* AlO4V in C2/m, No. 12: PBEsol (remark: doubtful) hole effective mass mh* harmonically averaged over directions 3.159 mₑ
* AlAsGa3N3 in Pm, No. 6, +2.4% biaxial strain in the (001) plane: SevenNet-0 (machine-learned potential) E_strain 6.546 meV atom⁻¹, mean in-plane stress σ∥ (positive = tensile) 3.159 GPa